gallium monoarsenide in F-43m, no. 216, ordered alloy formed by replacing 1 out of every 8 As atoms with Sb, modeled as electrically neutral Ga8As7Sb in a F-43m cell; DFT (PBEsol); mean a-axis lattice parameter in terms of the host cell 5.721 Å